DFT results

Formula; Space group; Case; Theory; Remark; Result
LiSiNO; Pmmn; -; MACE-MPA-0+D3(BJ) (machine-learned potential); -; volume 8 Å³/atom
GaB2N2P; I-4m2; +1.2% biaxial strain in the (001) plane; PET-OMat-S (machine-learned potential); -; volume 10 Å³/atom
In3GaSb4Se4; Cm; -; r²SCAN+D3(BJ); -; formation energy -0.4 eV/atom
Sr2MgSe3; Immm; -; HSE06; -; "computed smallest direct gap 3.019 eV; median energy of the optical transitions 6.784 eV"
Fe5Ir; Cmmm; -; LDA; -; net magnetic moment 2.2 μB/atom
SbAlNP; P222_1; -; LDA; doubtful: it includes the strain energy of another functional's geometry; formation energy -0.2 eV/atom
Cs5H3F2; C2/m; -1.2% biaxial strain parallel to (001); HSE06; -; computed band gap 3.9 eV
In6P3AsSb2; P3m1; -1.5% [1-100] uniaxial strain, lateral dimensions fixed; WC; -; computed band gap 0.0 eV
CaSnSe2; P4/mmm; -; PET-MAD-S 1.6 (machine-learned potential); -; volume 27 Å³/atom
FrBe2BO3F2; R32; -2% biaxial strain parallel to (0001); r2SCAN; -; "lowest optical phonon at the zone centre (negative if imaginary) 55.01 cm⁻¹; mean electronic relative permittivity 2.311; long-wavelength refractive index (mean over directions) 1.520; birefringence (extraordinary less ordinary index) -0.054"
Mo2Ti3Mn; R-3m; -; r2SCAN; -; "density 7.115 g/cm³; mean distance to the nearest neighbour 2.509 Å; lattice constant a 5.300 Å; lattice constant c 11.24 Å; mean distance from the Mo site to its 16 nearest neighbours 3.006 Å"
Ag3Pt; I4/mmm; -; HSE06; without LO-TO splitting; highest zone-center phonon frequency 175 cm-1
CaBiO2I; Cmcm; -; HSE06; -; volume 22 Å³/atom
Ti2GaN; R-3m; -; PBEsol; -; lowest optical phonon at the zone centre (negative if imaginary) 133.3 cm⁻¹
K2AuCuTe2; P-6m2; -; MACE-MPA-0 (machine-learned potential); -; bulk modulus 25 GPa
TlHGeF6; P1; -; SevenNet-0 (machine-learned potential); -; "shear modulus (Hill average) 3.73 GPa; Young's modulus (Hill average) 10.03 GPa; Poisson's ratio (Hill average) 0.345; longitudinal speed of sound in a polycrystal 1.912 km/s; transverse speed of sound in a polycrystal 0.931 km/s; elastic Debye temperature 121.5 K"